Simulation summary

diamond cubic Si in Fd$\bar{3}$m, boron-manganese pair ($\mathrm{B_{Si}}$–$\mathrm{Mn_{i}}$), charge +1, spin 5/2, about C3v symmetry, nucleus: Si with 4 Si at 2.35 to 2.36 Å, 4.84 Å from the atom with the most spin, mean of 3 alike | DD-PBE0 on HSE06 geometries | spin density integrated over the atom's Voronoi cell: 0.028 electrons